Computed values

HfPdNiAl (space group F$\bar{4}$3m) by DFT-r2SCAN → lattice constant a 6.231 Å, density 10.18 g/cm³, mean distance to the nearest neighbour 2.698 Å